Computed values

With WC, we obtain for Cu5Ge [C2/m] (remark: doubtful: it includes the strain energy of another functional's geometry) a formation energy of 0.0 eV/atom.